Calculated properties

r²SCAN+rVV10 run on amorphous-phase WO3, reaction W-O + H2S → W-SH + H-O of one molecule with one W-O bond, at one 1.7 Å bond picked for a low product, with the attacked W bonded to 4 O, and the leaving O to 1 W, before the molecule comes (remark: a learned potential made the glass; its cells are open ones, with large voids) finished: partial charge of the attacked tungsten from Bader analysis = 2.89 e, net atomic charge of the leaving O from Bader analysis = -0.80 e